Calculated properties

With r2SCAN+rVV10, we obtain for C$_{14}$H$_{13}$BrO$_3$ (#2) a C 2p orbital occupancy per atom of 2.7, a VBM-referenced center of mass of the occupied C 2p partial DOS of -4.43 eV, a H 1s orbital occupancy per atom of 0.7, a VBM-referenced center of mass of the occupied H 1s partial DOS of -4.93 eV, an O 2p orbital occupancy per atom of 4.5 and a VBM-referenced center of mass of the occupied O 2p partial DOS of -3.56 eV.

With r2SCAN, we obtain for Sc$_2$Ni$_4$AlSi$_3$ (#115) a Si 3p orbital occupancy per atom of 3.2 and a normalized first moment of the occupied Si 3p projected density of states about E$_F$ of -3.76 eV.

With r2SCAN, we obtain for Cs2Nb3O5F7 (C2/c) a F 2p orbital occupancy per atom of 5.6 and a VBM-referenced center of mass of the occupied F 2p partial DOS of -3.01 eV.

Calculations on AuTe2Br (Cm) with r2SCAN+rVV10 yield a Br 4p orbital occupancy per atom of 5.5 and a normalized first moment of the occupied Br 4p projected density of states about E$_F$ of -2.62 eV.

Calculations on Au2ZrTe3 (C2/m) with r2SCAN+rVV10 yield an Au 5d orbital occupancy per atom of 9.7, a VBM-referenced center of mass of the occupied Au 5d partial DOS of -4.57 eV, a Zr 4d orbital occupancy per atom of 2.9, a VBM-referenced center of mass of the occupied Zr 4d partial DOS of -2.85 eV, a Te 5s orbital occupancy per atom of 1.8 and a VBM-referenced center of mass of the occupied Te 5s partial DOS of -11.63 eV.

Calculations on Rh$_2$CrGa (#123) with r2SCAN yield a Rh 4d orbital occupancy per atom of 8.4, a normalized first moment of the occupied Rh 4d projected density of states about E$_F$ of -2.94 eV, a Cr 3d orbital occupancy per atom of 4.8, a normalized first moment of the occupied Cr 3d projected density of states about E$_F$ of -2.07 eV, a Ga 4s orbital occupancy per atom of 1.1 and a normalized first moment of the occupied Ga 4s projected density of states about E$_F$ of -7.64 eV.

Calculations on Ba$_4$Sn$_2$O (#11) with r2SCAN yield a Ba 5p orbital occupancy per atom of 5.9, a normalized first moment of the occupied Ba 5p projected density of states about E$_F$ of -14.26 eV, a Sn 5s orbital occupancy per atom of 1.7, a normalized first moment of the occupied Sn 5s projected density of states about E$_F$ of -6.77 eV, a Sn 5p orbital occupancy per atom of 3.8 and a normalized first moment of the occupied Sn 5p projected density of states about E$_F$ of -1.34 eV.

Calculations on Ti$_3$Pt$_4$As$_4$ (#121) with r2SCAN yield an As 4p orbital occupancy per atom of 3.8 and a VBM-referenced center of mass of the occupied As 4p partial DOS of -3.63 eV.

Calculations on TiZn$_3$ (#59) with r2SCAN yield a Ti 3d orbital occupancy per atom of 3.3, a normalized first moment of the occupied Ti 3d projected density of states about E$_F$ of -1.28 eV, a Zn 3d orbital occupancy per atom of 10 and a normalized first moment of the occupied Zn 3d projected density of states about E$_F$ of -7.48 eV.

Calculations on CaLa2MgN (P4/mmm) with r2SCAN+rVV10 yield a La 5d orbital occupancy per atom of 2.3, a normalized first moment of the occupied La 5d projected density of states about E$_F$ of -1.33 eV, a La 4f orbital occupancy per atom of 0.2, a normalized first moment of the occupied La 4f projected density of states about E$_F$ of -1.60 eV, a N 2p orbital occupancy per atom of 4.2 and a normalized first moment of the occupied N 2p projected density of states about E$_F$ of -2.69 eV.

Calculations on CaMg$_2$Au$_2$Zn$_2$ (#166) with r2SCAN yield an Au 5d orbital occupancy per atom of 9.8, a normalized first moment of the occupied Au 5d projected density of states about E$_F$ of -5.09 eV, a Zn 3d orbital occupancy per atom of 10 and a normalized first moment of the occupied Zn 3d projected density of states about E$_F$ of -7.48 eV.

Calculations on BiIn$_2$SnSe$_4$ (#10) with r2SCAN+rVV10 yield a Bi 6s orbital occupancy per atom of 2.0, a normalized first moment of the occupied Bi 6s projected density of states about E$_F$ of -11.01 eV, a Bi 6p orbital occupancy per atom of 2.4, an In 5s orbital occupancy per atom of 1.6, a normalized first moment of the occupied In 5s projected density of states about E$_F$ of -4.02 eV and an In 5p orbital occupancy per atom of 1.3.